Simulation summary

According to r²SCAN, the (100) half-Heusler LaPtBi surface has a r2SCAN-calculated oxygen adsorption energy ΔE_O of -0.502 eV, an adsorption energy of OOH calculated with the r²SCAN functional of 2.87 eV and a r2SCAN adsorption energy of O relative to that of OOH of -3.37 eV. According to r²SCAN+rVV10, Na2SnSe3 (P21/c) has an elongation of the Wulff shape of 1.23, a Wulff shape flatness of 1.17, a fractional area of the dominant set of symmetry-equivalent faces on the Wulff polyhedron of 34 %, a weighted surface energy of the Wulff shape of 0.312 J/m², an energy of formation of a 5 nm nanocrystal of -0.848 eV/atom and an ECS sphericity of 0.87.